Computed values

At the r²SCAN level, C2La2N8Sc5Zr3 (Cm, no. 8) shows a volumetric mass density of 5.62 g/cm3, a signed distance to the hull of all other phases (positive above) of 120 meV atom⁻¹, a crystal binding energy relative to isolated atoms of 6.62 eV per atom and an electronic DOS g(EF) of 0.13 per eV per atom.
According to SCAN, BiNNd4OSn (Pmn21, no. 31) has a volumetric mass density of 7.04 g/cm3 and an electronic DOS g(EF) of 0.17 per eV per atom.
At the r²SCAN level, Al4CsRu10Sb2Ti4 (I4/mmm, no. 139) shows a volumetric mass density of 7.68 g/cm3, a signed distance to the hull of all other phases (positive above) of 73 meV atom⁻¹, a crystal binding energy relative to isolated atoms of 5.49 eV per atom and an electronic DOS g(EF) of 0.52 per eV per atom.
At the r²SCAN+rVV10 level, ZnGa2SnAs2P2 (C2) shows a volumetric mass density of 4.96 g/cm3, a signed distance to the hull of all other phases (positive above) of 24 meV atom⁻¹ and a crystal binding energy relative to isolated atoms of 3.40 eV per atom.
According to r²SCAN+rVV10, Hg2CdBe3Te6 (I-42d) has a volumetric mass density of 6.52 g/cm3, a signed distance to the hull of all other phases (positive above) of 15 meV atom⁻¹ and a crystal binding energy relative to isolated atoms of 2.81 eV per atom.
At the r²SCAN level, CsCuNpSSe2 (Cmcm, no. 63) shows a volumetric mass density of 6.11 g/cm3, a signed distance to the hull of all other phases (positive above) of -2 meV atom⁻¹ and a crystal binding energy relative to isolated atoms of 4.30 eV per atom.
At the r²SCAN level, C12SbTa13 (R-3m, no. 166) shows a volumetric mass density of 14.15 g/cm3, a signed distance to the hull of all other phases (positive above) of 38 meV atom⁻¹, a crystal binding energy relative to isolated atoms of 8.23 eV per atom and an electronic DOS g(EF) of 0.31 per eV per atom.
According to r²SCAN, Al3SbTe6 (P-31c) has a volumetric mass density of 3.64 g/cm3, a signed distance to the hull of all other phases (positive above) of 12 meV atom⁻¹ and a crystal binding energy relative to isolated atoms of 3.14 eV per atom.
According to r²SCAN, Ga2NNi5 (Imm2, no. 44) (nonmagnetic calculation) has a volumetric mass density of 8.58 g/cm3, a crystal binding energy relative to isolated atoms of 4.39 eV per atom and an electronic DOS g(EF) of 0.412 per eV per atom.
According to r²SCAN+rVV10, CsSc12Si2Te12 (P2/m, no. 10) has a volumetric mass density of 4.93 g/cm3, a signed distance to the hull of all other phases (positive above) of 42 meV atom⁻¹, a crystal binding energy relative to isolated atoms of 4.68 eV per atom and an electronic DOS g(EF) of 0.53 per eV per atom.
At the r²SCAN level, In5Se (C2/m) shows a volumetric mass density of 6.54 g/cm3, a crystal binding energy relative to isolated atoms of 2.59 eV per atom and an electronic DOS g(EF) of 0.35 per eV per atom.
At the PBEsol level, NSc4Si2 (Pbam, no. 55) shows a volumetric mass density of 3.40 g/cm3, a signed distance to the hull of all other phases (positive above) of 238 meV atom⁻¹ and an electronic DOS g(EF) of 0.80 per eV per atom.
According to r²SCAN, Mg2ZnO3 (I4/mmm) has a volumetric mass density of 4.75 g/cm3, a signed distance to the hull of all other phases (positive above) of 32 meV atom⁻¹ and a crystal binding energy relative to isolated atoms of 4.73 eV per atom.
According to r²SCAN, CHf26 (Im-3m, no. 229) has a volumetric mass density of 13.10 g/cm3, a signed distance to the hull of all other phases (positive above) of 310 meV atom⁻¹ and an electronic DOS g(EF) of 1.29 per eV per atom.
At the r²SCAN level, Nb3O6Sn (P63, no. 173) shows a volumetric mass density of 5.83 g/cm3, a signed distance to the hull of all other phases (positive above) of 194 meV atom⁻¹, a crystal binding energy relative to isolated atoms of 6.28 eV per atom and an electronic DOS g(EF) of 0.21 per eV per atom.
At the r²SCAN level, MnScHf3N5 (R3m) shows a volumetric mass density of 10.20 g/cm3, a signed distance to the hull of all other phases (positive above) of 28 meV atom⁻¹, a crystal binding energy relative to isolated atoms of 6.77 eV per atom and an electronic DOS g(EF) of 0.20 per eV per atom.
According to r²SCAN+U, NbNiO6Sr2 (I4/m, no. 87) has a volumetric mass density of 5.82 g/cm3, a signed distance to the hull of all other phases (positive above) of 8 meV atom⁻¹ and an electronic DOS g(EF) of 0.09 per eV per atom.
At the r²SCAN level, Al4SiTi5 (P4/m, no. 83) shows a volumetric mass density of 3.99 g/cm3, a signed distance to the hull of all other phases (positive above) of 68 meV atom⁻¹, a crystal binding energy relative to isolated atoms of 4.72 eV per atom and an electronic DOS g(EF) of 0.71 per eV per atom.
According to r²SCAN, OsSc2 (I4/mcm, no. 140) has a volumetric mass density of 7.75 g/cm3, a signed distance to the hull of all other phases (positive above) of 62 meV atom⁻¹, a crystal binding energy relative to isolated atoms of 5.77 eV per atom and an electronic DOS g(EF) of 0.60 per eV per atom.
According to r²SCAN+rVV10, TlLaTe2 (R-3m) has a volumetric mass density of 6.65 g/cm3, a signed distance to the hull of all other phases (positive above) of -2 meV atom⁻¹ and a crystal binding energy relative to isolated atoms of 4.22 eV per atom.
According to r²SCAN, IrMg2RuSi2 (P-4m2, no. 115) has a volumetric mass density of 6.66 g/cm3, a signed distance to the hull of all other phases (positive above) of 38 meV atom⁻¹, a crystal binding energy relative to isolated atoms of 4.97 eV per atom and an electronic DOS g(EF) of 0.22 per eV per atom.
At the PBEsol level, As2Rh2Tl (I4/mmm, no. 139) shows a volumetric mass density of 9.12 g/cm3, a signed distance to the hull of all other phases (positive above) of 67 meV atom⁻¹ and an electronic DOS g(EF) of 0.29 per eV per atom.
At the r²SCAN level, As20Hg3Si10Zn7 (C2, no. 5) shows a volumetric mass density of 5.31 g/cm3, a signed distance to the hull of all other phases (positive above) of 19 meV atom⁻¹ and a crystal binding energy relative to isolated atoms of 3.10 eV per atom.
According to PBEsol, C6Ga3Hf9InSbZr (P3m1, no. 156) has a volumetric mass density of 10.96 g/cm3, a signed distance to the hull of all other phases (positive above) of 40 meV atom⁻¹ and an electronic DOS g(EF) of 0.28 per eV per atom.